[hybrid DFT (HSE06)] La2Ni3Ga (P-6m2, hexagonal): computed bandgap energy = 0.00 eV
[PBEsol+D3(BJ)] K2BeO2 (I4/mmm, tetragonal): ΔH_f = -1.80 eV atom⁻¹
[PET-OMat-S (machine-learned potential)] Sc3Cu3SiGe2 (P-62m): lowest ω_opt(Γ) (< 0 if imaginary) = 112.9 cm^-1
[TM] Cu2Si2S3O3 (Pmm2, orthorhombic): computed bandgap energy = 0.00 eV